Simulation summary

monoclinic Sc₂MnFeCGe₂(010) surface [Cm], film 3.7 angstroms in thickness / PBEsol / mean nearest-neighbour distance: 2.058 angstrom / vertical distance between the film's topmost and bottommost nuclei: 2.562 angstrom / minimum distance between any two atoms: 1.781 angstrom
orthorhombic YAu₃(001) surface [Pmmn], film 10.2 angstroms in thickness / PBEsol / mean nearest-neighbour distance: 2.859 angstrom / vertical distance between the film's topmost and bottommost nuclei: 8.114 angstrom / minimum distance between any two atoms: 2.802 angstrom
orthorhombic NbW₄Mo(010) surface [Amm2], film 6.3 angstroms in thickness / r2SCAN / mean nearest-neighbour distance: 2.530 angstrom / vertical distance between the film's topmost and bottommost nuclei: 4.762 angstrom / minimum distance between any two atoms: 2.434 angstrom
hexagonal Hf₄AuGeN₂(112̄0) surface [P6̄m2], film 4.8 angstroms in thickness / r2SCAN / mean nearest-neighbour distance: 2.284 angstrom / vertical distance between the film's topmost and bottommost nuclei: 3.773 angstrom / minimum distance between any two atoms: 2.061 angstrom
cubic TiFe₂Rh(110) surface [F4̄3m], film 8.3 angstroms in thickness / PBEsol (remark: doubtful) / mean nearest-neighbour distance: 2.477 angstrom / vertical distance between the film's topmost and bottommost nuclei: 6.317 angstrom / minimum distance between any two atoms: 2.414 angstrom
Sc₂PdCu₂, (110) film, thickness t ≈ 12 Å (ordered-cell indices), Ag substitution at the outermost Cu sites / PBEsol / mean nearest-neighbour distance: 2.691 angstrom / vertical distance between the top and bottom atoms: 9.515 angstrom / distance from a substituted site to the nearest host atom in the film: 2.731 angstrom
PdCu₃, (100) film, thickness ~7 Å, Cd replacing the outermost Cu atoms / PBEsol / mean nearest-neighbour distance: 2.584 angstrom / vertical distance between the top and bottom atoms: 7.392 angstrom / distance from a substituted site to the nearest host atom in the film: 2.642 angstrom
tetragonal V₂Mn₃Al(110) surface [P4/mmm], film 8.1 angstroms in thickness / r2SCAN (remark: doubtful) / mean nearest-neighbour distance: 2.571 angstrom / vertical distance between the film's topmost and bottommost nuclei: 6.675 angstrom / minimum distance between any two atoms: 2.547 angstrom
tetragonal Co₂AgAl₃(110) surface [P4/mmm], film 6.0 angstroms in thickness / PBEsol / mean nearest-neighbour distance: 2.477 angstrom / vertical distance between the film's topmost and bottommost nuclei: 4.209 angstrom / minimum distance between any two atoms: 2.368 angstrom
NiAs-type NbS [P63/mmc], (10-10) surface, 8.5 Å film / r2SCAN / mean nearest-neighbour distance: 2.438 angstrom / vertical distance between the film's topmost and bottommost nuclei: 7.709 angstrom / minimum distance between any two atoms: 2.359 angstrom
cubic Au₄Al(001) surface [P2₁3], film 13.8 angstroms in thickness / r2SCAN / mean nearest-neighbour distance: 2.623 angstrom / vertical distance between the film's topmost and bottommost nuclei: 12.72 angstrom / minimum distance between any two atoms: 2.525 angstrom
Rh2CuAl [Fm-3m], (110) surface, 4.2 Å film / r2SCAN / mean nearest-neighbour distance: 2.499 angstrom / vertical distance between the film's topmost and bottommost nuclei: 2.288 angstrom / minimum distance between any two atoms: 2.478 angstrom